Simulation summary

DFT-LDA gives FeInF6 (R-3) (remark: not the ground state; doubtful: it includes the strain energy of another functional's geometry) an E_form of -2.44 eV per atom.
vdW-DF3-opt2 predicts that CsRb2Na3Sb2 (R-3m) has an E_form of -0.42 eV per atom.
DFT (PBEsol) gives PtNi2Si (#140) an E_form of -0.56 eV per atom.
DFT-LDA gives SrAlAuS3 (#63) (remark: doubtful: it includes the strain energy of another functional's geometry) an E_form of -1.13 eV per atom.
WC gives LuSc2AlO6 (#146) (remark: doubtful: it includes the strain energy of another functional's geometry) an E_form of -3.41 eV per atom.
MACE-MPA-0 (machine-learned potential) predicts that Cr5MoSi2 (#115) has an E_form of -0.27 eV per atom.
r2SCAN meta-GGA predicts that TaNi5 (#216) has an E_form of -0.21 eV per atom.
rVV10 gives ScSb3Se4TeS (Pm) an E_form of -0.57 eV per atom.
PET-OMAD-S (machine-learned potential) predicts that Ti4CN3 (#166) has an E_form of -1.73 eV per atom.
SCAN+rVV10 gives PbSn4S5 (#166) an E_form of -0.46 eV per atom.
SOGGA gives Pb2Hg2Se3Te (#160) an E_form of -0.14 eV per atom.
HSE06 hybrid DFT gives Ge6STe5 (#12) (remark: doubtful: it includes the strain energy of another functional's geometry) an E_form of -0.02 eV per atom.